formula & case & method & total spin population on the La atoms [electrons] & total spin population on the O atoms [electrons] & total spin population on the Sc atoms [electrons] \\
\hline
A-type La$_{2}$O$_{3}$ & substitutional Sc impurity at the La site (ScLa), Q = +1, S = 1/2, point group ~Cs & r²SCAN on HSE06 geometries & -0.02 & 1.03 & -0.01 \\